First-principles data

Crystal & Space group & System & Functional & Remark & Result \\
\hline
zinc blende ZnS & F-43m, No. 216 & Ni-for-Zn substitution, lowest formation energy configuration for each q & HSE06 & not checked against measurements & lowest eigenvalue of the elastic dipole tensor in charge state -1, with the Fermi level at the VBM (positive for lattice expansion) -3.3 eV; middle eigenvalue of the elastic dipole tensor, charge state -1, EF at the valence band maximum (positive for lattice expansion) -1.5 eV; elastic dipole tensor, max. principal value (q = -1, EF at VBM, > 0 for expansion) -1.5 eV \\
pristine (-111) facet of m-HfO2 & - & C atom (in C2F3O2; bonded to 2 O and C) of reacted CF3COOH (split into C2F3O2 (on Hf) and H (on O)), coverage = 0.76/nm2 & r²SCAN ΔSCF on r²SCAN+rVV10 geometries & not checked against measurements; other products may be lower; less sure, as electrons probably drifted into a level that the hole pulls down & C 1s binding energy minus that of C bonded to 2 O and C in gaseous CF3COOH -2.13 eV; final-state contribution to the C 1s core-level shift relative to C bonded to 2 O and C in gas-phase CF3COOH -2.08 eV \\